Computed values

r²SCAN+D3(BJ) predicts that C12H16Cl4N2O6Pt (P-1) (at 4 GPa) (remark: doubtful) has a hole mass (harmonic mean over directions) of 4.961 m_e.

SevenNet-l3i5 (machine-learned potential) gives Cs₂PdHg₂Cl₈ (No. 12) (remark: without LO-TO splitting) a highest zone-center phonon of 335 cm-1.